Computed values

Task: estimate the r2SCAN result for Zr3Pd3Zn2Al (Amm2).
Answer: G 44.7 GPa, Young's modulus of elasticity 121 GPa, Poisson ratio 0.36, calculated density 7.97 g/cc, modulus of hydrostatic compression 141 GPa and universal anisotropic index 1.1

Task: estimate the r2SCAN+U result for manganese(III) arsenate (MnAsO4) (Pnma).
Answer: VB1–VB2 splitting in the spin channel of the VBM 0.00 eV